Computed values

Pca2₁ ZrO$_{2}$ with 3.12% Pb on cation sites, compensated by vacancies on 1.56% of O sites, mechanically free, single SQS configuration Zr$_{31}$PbO$_{63}$, uniform polarization flip, spacer layers turn polar and polar layers turn into spacers; r2SCAN+rVV10 (remark: not checked against measurements); switching barrier 49.7 meV per formula unit; energy of the reversed state relative to the start, with the dopants left in place 26.1 meV per formula unit; spontaneous polarization (half the charge switched along c) 49.6 μC/cm²
GaN (wurtzite), Zn content 25% and Si content 25% of cation sites, zero external stress, single Ga$_{24}$Zn$_{12}$Si$_{12}$N$_{48}$ SQS cell, concerted ferroelectric switching via layered hexagonal geometry; r²SCAN (remark: not checked against measurements); switching barrier 500.9 meV per formula unit; energy of the reversed state relative to the start, with the dopants left in place 10.9 meV per formula unit; spontaneous polarization (half the charge switched along c) 138.0 μC/cm²
gallium-doped wurtzite Al$_{0.83}$Sc$_{0.17}$N (16.7% of cation sites), 0 GPa, one Al$_{32}$Sc$_{8}$Ga$_{8}$N$_{48}$ quasirandom supercell, lowest of the unconstrained ferroelectric switching paths found, 48 formula units; LDA (remark: not checked against measurements); switching barrier 79.7 meV per formula unit
polar orthorhombic (Pca21) ZrO2 with Ce on 6.25% of the cation sites, (111) film at +3% biaxial strain, one quasi-random Zr30Ce2O64 cell, uniform polarization reversal with the polar and spacer layers swapping roles; LDA (remark: not checked against measurements); switching barrier 7.4 meV per formula unit; energy of the reversed state relative to the start, with the dopants left in place 0.0 meV per formula unit; spontaneous polarization (half the charge switched along c) 43.8 μC/cm²
Pca2₁ ZrO$_{2}$ with 6.25% Al on cation sites, compensated by vacancies on 1.56% of O sites, biaxially strained (-2%) (001) film, single Zr$_{30}$Al$_{2}$O$_{63}$ SQS, coherent polarization reversal through the tetragonal structure; r²SCAN (remark: not checked against measurements); switching barrier 48.4 meV per formula unit; energy of the reversed state relative to the start, with the dopants left in place 42.7 meV per formula unit; spontaneous polarization (half the charge switched along c) 48.5 μC/cm²
dysprosium-doped wurtzite AlN (8.33% of cation sites), 0 GPa, one Al$_{44}$Dy$_{4}$N$_{48}$ quasirandom supercell, lowest of the unconstrained ferroelectric switching paths found, 48 formula units; LDA (remark: not checked against measurements); switching barrier 75.0 meV per formula unit
polar orthorhombic (Pca21) HfO2 with Zr on 25% of the cation sites, with the dopants filling adjacent cation planes in turn, normal to the polar phase's a axis, stress-free, Hf24Zr8O64 cell, uniform polarization reversal with oxygen crossing the cation planes, through Pbcm; HSE06 on r2SCAN+rVV10 geometries (remark: not checked against measurements); switching barrier 190.8 meV per formula unit
polar orthorhombic (Pca21) HfO2 with Mg on 3.12% of the cation sites and compensating vacancies on 1.56% of the O sites, (111) film at -3% biaxial strain, one quasi-random Hf31MgO63 cell, uniform polarization reversal with the polar and spacer layers swapping roles; r²SCAN (remark: not checked against measurements); switching barrier 42.0 meV per formula unit; energy of the reversed state relative to the start, with the dopants left in place 30.5 meV per formula unit; spontaneous polarization (half the charge switched along c) 53.6 μC/cm²
polar o-phase ZrO$_{2}$ (Pca2_1) doped with Y on 6.25% of cation sites, with 1.56% of the O sites vacant for charge compensation and a further 1.56% vacant uncompensated, zero external stress, single Zr$_{30}$Y$_{2}$O$_{62}$ SQS cell, concerted ferroelectric switching by O migration across the cation layers via Pbcm; GGA-PBEsol (remark: not checked against measurements); switching barrier 131.7 meV per formula unit; energy of the reversed state relative to the start, with the dopants left in place 10.0 meV per formula unit; spontaneous polarization (half the charge switched along c) 66.7 μC/cm²
boron-doped wurtzite GaN (4.17% of cation sites), zero external stress, single Ga$_{46}$B$_{2}$N$_{48}$ SQS cell, concerted ferroelectric switching via layered hexagonal geometry; r2SCAN+rVV10 (remark: not checked against measurements); switching barrier 472.4 meV per formula unit; energy of the reversed state relative to the start, with the dopants left in place 0.0 meV per formula unit
ytterbium-doped wurtzite AlN (8.33% of cation sites), zero external stress, single Al$_{44}$Yb$_{4}$N$_{48}$ SQS cell, concerted ferroelectric switching via layered hexagonal geometry; r²SCAN (remark: not checked against measurements); switching barrier 217.5 meV per formula unit; energy of the reversed state relative to the start, with the dopants left in place 0.4 meV per formula unit; spontaneous polarization (half the charge switched along c) 127.5 μC/cm²
wurtzite Al0.75Sc0.25N with Ga on 16.7% of the cation sites, (0001) film at 0% biaxial strain, one quasi-random Al28Sc12Ga8N48 cell, lowest unconstrained path found for polarization reversal in 48 formula units; r2SCAN+rVV10 (remark: not checked against measurements); switching barrier 81.0 meV per formula unit
polar orthorhombic (Pca21) Hf0.5Zr0.5O2 with Ba on 3.12% of the cation sites and compensating vacancies on 1.56% of the O sites, stress-free, one quasi-random Zr16Hf15BaO63 cell, uniform polarization reversal with the polar and spacer layers swapping roles; r2SCAN+rVV10 (remark: not checked against measurements); switching barrier 64.8 meV per formula unit; energy of the reversed state relative to the start, with the dopants left in place 27.7 meV per formula unit; spontaneous polarization (half the charge switched along c) 48.7 μC/cm²
polar o-HfO$_{2}$ with 6.25% of the cations replaced by Si, (001) thin film, -2% epitaxial strain, one Hf$_{30}$Si$_{2}$O$_{64}$ SQS supercell, lowest unconstrained path found for ferroelectric switching of 32 f.u.; GGA-PBEsol (remark: not checked against measurements; the saddle is unconfirmed); switching barrier 16.3 meV per formula unit
scandium-doped wurtzite GaN (50% of cation sites), 0 GPa, one Ga$_{24}$Sc$_{24}$N$_{48}$ quasirandom supercell, lowest of the unconstrained ferroelectric switching paths found, 48 formula units; r2SCAN+rVV10 (remark: not checked against measurements); switching barrier 53.7 meV per formula unit
polar orthorhombic (Pca21) HfO2 with Sc on 6.25% of the cation sites, compensating vacancies on 1.56% of the O sites and uncompensated vacancies on 1.56% of the O sites, stress-free, one quasi-random Hf30Sc2O62 cell, uniform polarization reversal through the tetragonal structure; LDA (remark: not checked against measurements); switching barrier 65.6 meV per formula unit; energy of the reversed state relative to the start, with the dopants left in place 14.1 meV per formula unit; spontaneous polarization (half the charge switched along c) 53.2 μC/cm²